## WAl2C2O (space group R3m, no. 160)
r2SCAN meta-GGA results
width of the hyperbolic range of photon energy: 0.00 eV
chroma C*: 3
lightness L*: 65
redness a*: -2
yellowness b*: 2
least plasma energy over polarisations: 1.61 eV

## Li2Cu5Zn5 (space group P3m1)
r2SCAN meta-GGA results
width of the hyperbolic range of photon energy: 0.00 eV
chroma C*: 26
lightness L*: 91
redness a*: 0.00
yellowness b*: 26
least plasma energy over polarisations: 7.38 eV

## Mg4Hf3Zr9C3N13 (space group R3m)
r2SCAN meta-GGA results
width of the hyperbolic range of photon energy: 0.00 eV
chroma C*: 27
lightness L*: 41
redness a*: 24
yellowness b*: -13
least plasma energy over polarisations: 4.68 eV

## SrNi12B6 (space group R-3m, no. 166)
r2SCAN meta-GGA results
width of the hyperbolic range of photon energy: 0.00 eV
chroma C*: 6
lightness L*: 79
redness a*: 1
yellowness b*: 6
least plasma energy over polarisations: 3.23 eV

## Rh2Ir (space group Cmcm, no. 63)
r2SCAN meta-GGA results
width of the hyperbolic range of photon energy: 0.00 eV
chroma C*: 2
lightness L*: 91
redness a*: 0.00
yellowness b*: 2
least plasma energy over polarisations: 6.00 eV

## NiCu3Ga4Al4 (space group P-43m, no. 215)
r2SCAN meta-GGA results
width of the hyperbolic range of photon energy: 0.00 eV
chroma C*: 28
lightness L*: 69
redness a*: 20
yellowness b*: -19
least plasma energy over polarisations: 8.02 eV

## Zr2AlSi (space group Amm2, no. 38)
r2SCAN+rVV10 results
width of the hyperbolic range of photon energy: 0.00 eV
chroma C*: 1
lightness L*: 74
redness a*: -1
yellowness b*: 1
least plasma energy over polarisations: 3.20 eV

## Ba2GeTe (space group Cmcm, no. 63)
r2SCAN+rVV10 results
width of the hyperbolic range of photon energy: 0.01 eV
chroma C*: 6
lightness L*: 62
redness a*: 2
yellowness b*: -5
least plasma energy over polarisations: 0.28 eV

## Mg2PdAgGeSb (space group P21/m)
r2SCAN+rVV10 results
width of the hyperbolic range of photon energy: 0.00 eV
chroma C*: 4
lightness L*: 74
redness a*: -2
yellowness b*: -3
least plasma energy over polarisations: 3.12 eV

## YCu3Ga2 (space group P6/mmm, no. 191)
r2SCAN meta-GGA results
width of the hyperbolic range of photon energy: 0.00 eV
chroma C*: 10
lightness L*: 77
redness a*: 0.00
yellowness b*: 10
least plasma energy over polarisations: 5.05 eV

## Mn2Si (space group P6_3/mmc, no. 194)
r2SCAN meta-GGA results
width of the hyperbolic range of photon energy: 0.00 eV
chroma C*: 3
lightness L*: 76
redness a*: 0.00
yellowness b*: 3
least plasma energy over polarisations: 3.95 eV

## Ca2Y6SbSe7 (space group R-3m, no. 166)
r2SCAN meta-GGA results
width of the hyperbolic range of photon energy: 0.29 eV
chroma C*: 12
lightness L*: 54
redness a*: 7
yellowness b*: 9
least plasma energy over polarisations: 0.84 eV

## Pd2Pb5Te2 (space group R-3m, no. 166)
r2SCAN meta-GGA results
width of the hyperbolic range of photon energy: 0.00 eV
chroma C*: 9
lightness L*: 87
redness a*: 0.00
yellowness b*: 9
least plasma energy over polarisations: 4.26 eV

## Ta2Zn3Al14Ge (space group P4/nmm, no. 129)
r2SCAN meta-GGA results
width of the hyperbolic range of photon energy: 0.00 eV
chroma C*: 2
lightness L*: 88
redness a*: 1
yellowness b*: 2
least plasma energy over polarisations: 1.74 eV

## Sc2Ta2C3N (space group R-3m, no. 166)
r2SCAN meta-GGA results
width of the hyperbolic range of photon energy: 0.00 eV
chroma C*: 7
lightness L*: 64
redness a*: -5
yellowness b*: -5
least plasma energy over polarisations: 3.03 eV

## CaNbN2 (space group R-3m)
r2SCAN meta-GGA results
width of the hyperbolic range of photon energy: 0.23 eV
chroma C*: 13
lightness L*: 60
redness a*: -9
yellowness b*: -9
least plasma energy over polarisations: 3.65 eV

## MgIn (space group I4_1/a, no. 88)
r2SCAN meta-GGA results
width of the hyperbolic range of photon energy: 0.00 eV
chroma C*: 2
lightness L*: 91
redness a*: -1
yellowness b*: -2
least plasma energy over polarisations: 3.81 eV

## SrZn3Al2 (space group P6/mmm, no. 191)
r2SCAN meta-GGA results
width of the hyperbolic range of photon energy: 0.00 eV
chroma C*: 3
lightness L*: 85
redness a*: 1
yellowness b*: -3
least plasma energy over polarisations: 5.22 eV

## Sm4MgRh (space group F-43m, no. 216)
r2SCAN meta-GGA results
width of the hyperbolic range of photon energy: 0.00 eV
chroma C*: 3
lightness L*: 81
redness a*: -2
yellowness b*: 2
least plasma energy over polarisations: 1.59 eV

## TaVMn2 (space group Fm-3m, no. 225)
r2SCAN meta-GGA results
width of the hyperbolic range of photon energy: 0.00 eV
chroma C*: 1
lightness L*: 83
redness a*: 0.00
yellowness b*: 1
least plasma energy over polarisations: 3.68 eV

## CaTh3P3 (space group Pm-3m, no. 221)
r2SCAN meta-GGA results
width of the hyperbolic range of photon energy: 0.00 eV
chroma C*: 6
lightness L*: 66
redness a*: -3
yellowness b*: 5
least plasma energy over polarisations: 3.57 eV

## Zn3SiAs4 (space group I-42m, no. 121)
r2SCAN+rVV10 results
width of the hyperbolic range of photon energy: 0.00 eV
chroma C*: 22
lightness L*: 52
redness a*: 22
yellowness b*: 5
least plasma energy over polarisations: 3.84 eV

## K3AgAu3 (space group Cmcm, no. 63)
r2SCAN meta-GGA results
width of the hyperbolic range of photon energy: 0.48 eV
chroma C*: 3
lightness L*: 69
redness a*: 2
yellowness b*: -1
least plasma energy over polarisations: 2.40 eV

## Ca6Ta7N14 (space group P63/m)
r2SCAN meta-GGA results
width of the hyperbolic range of photon energy: 0.26 eV
chroma C*: 2
lightness L*: 57
redness a*: -2
yellowness b*: 0.0
least plasma energy over polarisations: 0.38 eV

## ZnAl (space group R-3m, no. 166)
r2SCAN meta-GGA results
width of the hyperbolic range of photon energy: 0.00 eV
chroma C*: 1
lightness L*: 94
redness a*: 0.00
yellowness b*: -1
least plasma energy over polarisations: 10.11 eV

## DyNi4Cd (space group F-43m, no. 216)
r2SCAN meta-GGA results
width of the hyperbolic range of photon energy: 0.00 eV
chroma C*: 14
lightness L*: 82
redness a*: 0.00
yellowness b*: 14
least plasma energy over polarisations: 3.42 eV

## RuPt2 (space group P4/nmm, no. 129)
r2SCAN+rVV10 results
width of the hyperbolic range of photon energy: 0.00 eV
chroma C*: 4
lightness L*: 90
redness a*: 0.00
yellowness b*: 4
least plasma energy over polarisations: 5.23 eV

## lanthanum polonide (space group Fm-3m, no. 225)
r2SCAN meta-GGA results
width of the hyperbolic range of photon energy: 0.00 eV
chroma C*: 18
lightness L*: 46
redness a*: 18
yellowness b*: -4
least plasma energy over polarisations: 4.64 eV

## InBi9Sb2 (space group P-3m1)
r2SCAN+rVV10 results
width of the hyperbolic range of photon energy: 0.00 eV
chroma C*: 0.0
lightness L*: 98
redness a*: 0.00
yellowness b*: 0.0
least plasma energy over polarisations: 6.91 eV

## Sm11Rh4Hg9 (space group Cmmm)
r2SCAN meta-GGA results
width of the hyperbolic range of photon energy: 0.00 eV
chroma C*: 2
lightness L*: 77
redness a*: 0.00
yellowness b*: 2
least plasma energy over polarisations: 1.80 eV

## Mg5RhPb (space group P4/mmm, no. 123)
r2SCAN meta-GGA results
width of the hyperbolic range of photon energy: 0.00 eV
chroma C*: 3
lightness L*: 84
redness a*: -3
yellowness b*: 1
least plasma energy over polarisations: 4.93 eV

## BaY3Te4 (space group R-3m, no. 166)
r2SCAN meta-GGA results
width of the hyperbolic range of photon energy: 0.00 eV
chroma C*: 22
lightness L*: 42
redness a*: 20
yellowness b*: -9
least plasma energy over polarisations: 3.24 eV